First-principles data

At the r²SCAN+rVV10 level, La4GeSbS2 (P2/m) shows a resistivity times mean free path along worst axis of 32.2 ×10⁻¹⁶ Ω m². According to r2SCAN, La3Pt5Zn6 (Pmmn) has a resistivity times mean free path along worst axis of 41.7 ×10⁻¹⁶ Ω m². At the r2SCAN level, Sr2MgAu3Ga4 (P-4m2) shows a resistivity times mean free path along worst axis of 21.6 ×10⁻¹⁶ Ω m². At the r²SCAN+rVV10 level, Ba2IrAuN (P4/mmm) shows a resistivity times mean free path along worst axis of 25.5 ×10⁻¹⁶ Ω m². According to r2SCAN, Sc12AgIn3 (P4/mmm) has a resistivity times mean free path along worst axis of 36.7 ×10⁻¹⁶ Ω m² and a spin polarisation of current of 28 %. According to r2SCAN, Ba5Si2Te (I4/mcm) has a resistivity times mean free path along worst axis of 68.8 ×10⁻¹⁶ Ω m² and a spin polarisation of current of -1 %. At the r²SCAN+rVV10 level, Y8AuSb3Te4 (R-3m) shows a resistivity times mean free path along worst axis of 41.9 ×10⁻¹⁶ Ω m² and a spin polarisation of current of 8 %. At the r2SCAN level, ordered BaPt3Sb0.5P0.5 (C2/m) shows a resistivity times mean free path along worst axis of 25.0 ×10⁻¹⁶ Ω m².